Computed values

crystal & space group & system & method & remark & result \\
\hline
InAlPSb & Pmm2 & neutral antisite Sb on the P sublattice (site 2 of 3), relative to the pure elements, supercell of 24 atoms & DFT (PBEsol) & - & formation enthalpy 0.71 eV \\
Ba2Cu2SSe2 & C2/m & neutral Se-on-S antisite, 28-atom cell, from the pure elements & r2SCAN+D4 & - & formation enthalpy 0.61 eV \\
BaAuGa & P213 & (001) surface, 10.4 Å film & HISS & - & density of states within about 0.2 eV of the Fermi energy 0.407 states/eV per atom \\
FeCo2 & C2/m & (001) surface, 7.9 Å film & PBEsol+DMFT & - & computed bandgap 0.00 eV \\
MgRhCuSn & F-43m & (110) surface, film thickness 11.1 Å & SevenNet-l3i5 (machine-learned potential) & - & surface energy per unit area 0.77 J m-2 \\
YPd6Cu6 & C2/m & neutral B interstitial, 26-atom cell & r2SCAN meta-GGA & - & density of states within about 0.4 eV of the Fermi energy 0.327 states/eV per atom \\
Sc2ZrZn & P4/mmm & - & DFT (PBEsol) & - & bulk elastic modulus 78 GPa \\
K$_4$Na$_2$AsBi & P-6m2 & Se-on-Bi substitution, 1/4 substitution & PBEsol+SOC & doubtful & M$_{tot}$ per cell 0.245 μ_B; highest spin moment of any atom 0.004 μ_B \\
SrMg$_4$Pd$_2$ & P4$_2$/mnm & Au-on-Pd substitution, 1/8 substitution & HSE06 hybrid DFT & - & density of states within about 0.4 eV of the Fermi energy 0.357 states/eV per atom \\
Sc$_5$In$_4$Ga & P4/mmm & - & SevenNet-0 (machine-learned potential) & without LO-TO splitting & maximum zone-center phonon frequency (no LO-TO splitting) 137 1/cm \\
ZnTiSiO$_5$ & Cc & Al-on-Si substitution, 1/4 substitution & vdW-DF-cx & doubtful: it includes the strain energy of another functional's geometry & substitution energy 2.26 eV \\
HfZr2 & P-62m & Ta substituting for Zr (next to 6 Hf and 6 Zr), 3.12% Ta & r2SCAN meta-GGA & - & lattice constant a 5.581 Å; c-axis lattice parameter 5.113 Å; mean distance between the dopant and its 12 nearest neighbours 3.151 Å; lattice volume change on a per-atom basis -0.563 % \\
AgCu & P4/mmm & (110) surface, 4.1 Å film & r2SCAN meta-GGA & - & ⟨d$_{NN}$⟩ 2.577 Å; slab thickness d between the centres of the outermost atoms 2.523 Å; smallest interatomic separation 2.439 Å \\
Ag$_3$TaSSe$_3$ & R3m & - & AM05 & doubtful: it includes the strain energy of another functional's geometry & formation energy from the elements -0.42 eV/atom \\
Ba$_5$SrTiO$_8$ & Immm & - & rigid-ion Morse (force field) & - & Debye temperature (elastic) 315.1 K \\
Hf$_2$FeSi$_2$ & C2/m & As-on-Si substitution (next to 1 Fe, 7 Hf and 1 Si), 1/12 substitution & vdW-DF3-opt1 & - & density of states within about 0.4 eV of the Fermi energy 0.568 states/eV per atom \\
elpasolite Cs$_2$NaFeCl$_6$ & - & neutral Cl vacancy defect, relative to the pure elements, supercell of 30 atoms & DFT (PBEsol) & - & formation enthalpy 1.25 eV \\
In$_8$Se & I4/mmm & - & r2SCAN meta-GGA & - & cell volume per atom 26.5 Å³ per atom \\
Ca$_4$N$_2$BrI & R-3m & (11-20) surface, film thickness 3.7 Å & HISS+SOC & - & EA 1.64 eV \\
Ba$_2$Au$_6$Tl$_3$In$_3$ & Pm & - & optB88-vdW & - & density of states within about 0.4 eV of the Fermi energy 0.391 states/eV per atom \\
K3NaAu2Bi2 & Pm & - & MS1 & doubtful: it includes the strain energy of another functional's geometry & formation energy from the elements -0.42 eV/atom \\
Pt$_4$Cu$_3$Al$_3$ & P3m1 & - & HSEsol & - & computed bandgap 0.00 eV \\
hexagonal Sr2AgCuAs2 & P-6m2 & neutral Ag_Cu, 24 atoms per supercell, pure elements as reference & HSE06 hybrid DFT & doubtful: it includes the strain energy of another functional's geometry & formation enthalpy 0.06 eV \\
Hf$_4$GaSnN$_2$ & P-6m2 & - & PET-OMAD-S (machine-learned potential) & - & elastic stiffness c44 94.30 GPa; Voigt-Reuss-Hill Poisson ratio ν$_{VRH}$ 0.281; isotropic aggregate V$_P$ 4.537 km s⁻¹; polycrystalline transverse sound velocity 2.503 km s⁻¹; Debye temperature (elastic) 331.4 K \\